Task: estimate the r2SCAN meta-GGA result for the (20-1) surface plane of YScSiO<sub>5</sub> in C2/c, no. 15.
Answer: E<sub>surf</sub> 1.17 J/m²